r2SCAN with HSE06 band edges gives a Sb substitutional on Sn in Sr6SnO8 (strontium tin oxide) (No. 225) (optimal growth conditions for forming the defect) (remark: further charges may be stable) a defect formation enthalpy with the Fermi energy at midgap of -1.11 eV.
DFT-r2SCAN predicts that SrFeIrP2 (I-4m2) has a V_zz(Ir) of 16.0 ×10²¹ V/m², an Ir-site field-gradient asymmetry parameter of 0.05, an unsigned quadrupole coupling constant (QCC) of Ir of 316 MHz and a maximum iridium nuclear quadrupole resonance (NQR) frequency of 158 MHz.
r2SCAN+rVV10 with HSE06 band edges gives tetragonal NbP (101) on orthorhombic BiInO3 (010) (remark: this method failed a lab check: a barrier's change between two metals on one substrate) an n-type SBH of 1.06 eV.
r2SCAN + SOC gives cubic antiperovskite Mn3InN an orbital moment of Mn for c-axis magnetisation of 0.011 μB and an orbital magnetic moment of manganese with spins along the a axis of 0.010 μB.
r2SCAN + SOC gives the Fe-Co-Pd compound Fe2CoPd3 (No. 65) an orbital magnetic moment of iron with spins along the a axis of 0.065 μB and a m_orb(Fe) for M ∥ b of 0.062 μB.
DFT-r2SCAN gives CuZrNS (No. 166) a conduction-band Fröhlich electron–phonon coupling constant of 0.935, an electron-polaron binding energy E_b of 49 meV and a conduction-band polaron mass of 1.0 m0.
r2SCAN+rVV10 predicts that NaOsH2Cl8 (C2/m) has a V_zz(Os) of -7.31 ×10²¹ V/m² and an Os-site field-gradient asymmetry parameter of 0.50.
HSE06 + SOC gives Bi8Te9 (bismuth telluride) (No. 166) a thermoelectric power of the undoped crystal parallel to the c axis at 300 K of -36 μV/K and a thermoelectric power of the undoped crystal parallel to the c axis at 600 K of -60 μV/K.